First-principles data

A Zn atom (bonded to 4 O; 3.40 Å from the defect) at interstitial H (charge +1; as a hydroxyl; nearest metals Ga at 2.3 Å, Zn at 2.6 Å, In at 2.8 Å, In at 2.9 Å and In at 3.0 Å) in non-crystalline InGaZnO₄ was studied in r²SCAN (remark: not checked against measurements; a learned potential made the glass; includes a lasting rearrangement of the glass; without the cell's charged background, about 0.2 eV higher per unit of positive charge; with the core hole its sign may differ), where its initial-state chemical shift of the Zn 1s binding energy from its mean in the defect-free film equals 0.05 eV and its initial-state contribution to the Zn 1s binding energy shift, referenced to the same atom with no defect present equals -0.18 eV.

Within r2SCAN+rVV10, H2O adsorbed on a full inhibitor layer of butanethiol (bound by BuSH → C4H9* + S* + ½ H2; 2.7 per nm²) on W (110), bare (cell footprint 1.48 nm²) (remark: includes a rearrangement of the surface) is found to have a difference in cell dipole moment, after minus before adsorption (positive if its positive end points outward) of -0.06 e Å, an adsorption-induced change in work function, ΔW of 0.05 eV, a ΔE_ZPE of adsorption of 0.13 eV and a harmonic adsorption entropy at 250 °C and 1 bar of -140 J/(mol K).

Within ωB97M-V/SMD//B3LYP-D4, Si–Si bond rupture in aqueous medium with HF as the etching species (silicon represented by the cluster Si(OH)₃–SiH₃) (no further explicit waters, etchant at 1 mol/L, direct path with no adduct) (remark: this method missed its lab check) is found to have an E_elec(RC) rel. to isolated reactants of -28.0 kJ mol⁻¹, an electronic energy of the transition state relative to the separated reactants (Si-F forms, Si-Si breaks and H transfer) of 131.9 kJ/mol and a relative electronic energy of the product complex (separated reactants set to zero) of -166.4 kJ mol⁻¹.

near-interface N_O with added H in a-SiO₂/a-InGaZnO₄ (model 2) (1.8 Å into the a-SiO₂ from interface 1) was studied in HISS (remark: one site in one model; the passivant doesn't stay bonded at the defect; not checked against measurements), where its dissociation energy for release of a free H atom, defect charge q = +2 in both initial and final states equals 4.42 eV, its dissociation energy for release of a free H atom, defect charge q = +1 in both initial and final states equals 4.39 eV and its hydrogen binding energy (positive when bound, relative to the free atom) for EF at the top of the valence band of amorphous InGaZnO₄ equals 5.49 eV.

Within scalar-relativistic CCSD(T), a single gas-phase pair of neutral O and Ge atoms (head-on impact, CM-frame energies, lowest electronic state obtained) (remark: not checked against measurements) is found to have a minimum interatomic separation R_min in a collision at 1000 eV of 0.3984 Å and a minimum interatomic separation R_min in a collision at 3000 eV of 0.2549 Å.

the Σ17 (530)[001] symmetric tilt boundary in bcc molybdenum containing silicon impurities (Mo-site substitution, solute areal density 1.15 nm⁻²) was studied in LAK + Landauer transport (remark: the same calculation in r2SCAN missed its lab check on pure metals' clean boundaries; the solute changed the boundary's structure; may not be converged), where its RA_doped − RA_clean equals -0.012 fΩ m², its area-normalized resistance equals 0.925 fΩ m², its ⟨R⟩, average electron reflection probability equals 51.6 % and its conductance per area from the Landauer formula equals 0.5585 ×10¹⁵ S/m².

An In atom (neighbours O at 2.07, 2.10, 2.15, 2.19 and 2.31 Å; nearest metal Ga at 3.18 Å; 5.01 Å from the defect) at an O vacancy (charge +1; the missing O was bonded to 1 Ga and 3 Zn; nearest metals Ga at 1.8 Å, Zn at 1.9 Å, Zn at 2.3 Å, Zn at 2.7 Å and Zn at 3.0 Å) in amorphous In-Ga-Zn-O (In:Ga:Zn = 1:3:6) was studied in r²SCAN (remark: a learned potential made the glass; this form is never the stable one in HSE06), where its l = 0 component of the spin population in the atom's PAW augmentation sphere equals 0.002 electrons, its p-orbital spin population in the atom's PAW sphere equals 0.001 electrons and its l = 2 spin population in the atom's PAW augmentation sphere equals 0.001 electrons.

The etch step (*Si)2Si(OH)2 + HF(g) → (*Si)SiF(OH)2 + *SiH (HF breaking the Si-Si back bond; once the site has reacted with 1 H2O) on Si(100)-(2×1):H with one H on each dimer atom (simulation cell with a 1.18 nm² cross-section parallel to the surface) was studied in transition-state theory on ωB97M-V//r2SCAN+rVV10 with a CCSD(T) cluster correction (remark: r2SCAN+rVV10 missed its lab check on barriers), where its log10 of the rate per vacant site in s⁻¹ for barrier crossing from the gas phase, 1 Torr and 25 °C equals -19.8, its log10 of the rate per vacant site in s⁻¹ for barrier crossing from the gas phase, 1 Torr and 250 °C equals -10.2, its log10 of the rate per vacant site in s⁻¹ for barrier crossing from the gas phase, 1 Torr and 600 °C equals -5.1, its log10 of the kinetic constant in s⁻¹ for the adsorbed molecule passing over the barrier at 25 °C equals -15.5, its log10 of the kinetic constant in s⁻¹ for the adsorbed molecule passing over the barrier at 250 °C equals -3.5 and its log10 of the kinetic constant in s⁻¹ for the adsorbed molecule passing over the barrier at 600 °C equals 2.9.

Within r2SCAN ΔSCF on r2SCAN+rVV10 geometries, a C atom (bonded to 2 H, N and C; one of 4 alike) of intact adsorbed Hf(NEtMe)4 on bare CoSi2(111), ending in a Si-Co-Si trilayer (coverage 0.91 per nm²) (remark: not checked against measurements) is found to have an initial-state part of the C 1s shift (relative to C bonded to 2 H, N and C in gaseous Hf(NEtMe)4, after adding the adsorbate-free surface's work function) of 2.02 eV.

Within r²SCAN, Cu (copper) [Fm3̄m, cubic] (under [100] uniaxial tensile stress) (remark: past the first instability in r2SCAN) is found to have a minimum eigenvalue of the acoustic tensor at 10% tensile strain of -1.7 GPa, a minimum eigenvalue of the acoustic tensor at 15% tensile strain of -11.9 GPa, a minimum eigenvalue of the acoustic tensor at 22.5% tensile strain of -22.6 GPa and a minimum eigenvalue of the acoustic tensor at 30% tensile strain of -27.8 GPa.

Within RPBE//r2SCAN+rVV10, the etch step *Hf + *OH + HF(g) + NH3(g) → *Hf-F + H2O(g) + NH3(g) (HF turning OH into H2O, with NH3 as the proton's relay) on monoclinic HfO₂(1̄11), hydroxylated (2.3 nm⁻² terminal OH, 2.3 nm⁻² bridging OH, 2.3 nm⁻² H₂O) (simulation cell with a 1.31 nm² cross-section parallel to the surface) (remark: not checked against measurements; a higher saddle may lie on the way; the product is barely a minimum; the saddle covers only a later part of the step; the saddle covers only part of the step) is found to have a reverse reaction barrier with the products still adsorbed of 0.04 eV.

an isolated pair of neutral La and Ir atoms (lowest electronic state found, classical scattering by the repulsive part of the potential, by centre-of-mass energy) was studied in scalar-relativistic Hartree-Fock (remark: not checked against measurements), where its momentum-transfer cross section at 100 eV equals 5.51 Å², its momentum-transfer cross section at 300 eV equals 3.78 Å², its momentum-transfer cross section at 1000 eV equals 2.26 Å² and its momentum-transfer cross section at 3000 eV equals 1.27 Å².

An ordered monolayer of the phosphonic acid C11H25O3P (R-PO(OH)2 → RPO3H* + ½ H2, R = undecyl) on bare (0001)-oriented ruthenium surface (Γ = 4.54 molecules nm⁻², 2/cell) was studied in rev-vdW-DF2 (remark: this kind of calculation missed its lab check; such changes were mostly too negative), where its work function shift ΔΦ on coating equals -2.62 eV.

an O vacancy near the interface of an amorphous SiO₂ layer on a MoS₂ monolayer (2.5 Å into the amorphous SiO2 from interface 1, total charge +1, reaction: Si-H-Si → Si-Si + H on a nearby anion) was studied in r2SCAN+rVV10 (remark: one path at one site in one model; may include a change elsewhere in the stack; the products have a lower arrangement; only H's modes are counted; not checked against measurements), where its zero-point energy correction to the forward activation energy, with hydrogen equals -0.052 eV, its zero-point vibrational energy (ZPVE) correction to the forward barrier height, deuterium case equals -0.037 eV, its change in reverse barrier height due to zero-point energy, H case equals -0.135 eV, its zero-point contribution to the barrier of the back reaction with deuterium equals -0.096 eV, its ΔE_ZPE (reaction, H) equals 0.083 eV and its ΔE_ZPE (reaction, D) equals 0.059 eV.

Within PBEsol (partly with r2SCAN force constants) + T-matrix and Boltzmann transport, the point defect O_N in β-trisilicon tetranitride (N site at Wyckoff 2c (3-fold axis), q = -1, without phonon–carrier scattering, defect density 1e20 cm⁻³, orientational average) (remark: the same calculation in r2SCAN missed its lab check on dopants that give free carriers; this method makes the pure crystal's conductivity far too high) is found to have a κ_lat at room temperature with the defects modeled as pure mass disorder of 162 W/(m·K).

gaseous In(CH2tBu)Cl2 was studied in PBE0-D3(BJ), where its central-atom-to-ligand In-C distance equals 2.145 Å, its central-atom-to-ligand In-Cl distance equals 2.333 Å, its central In atomic charge from intrinsic atomic orbitals equals 0.95 e and its q_Bader(In), central atom equals 1.43 e.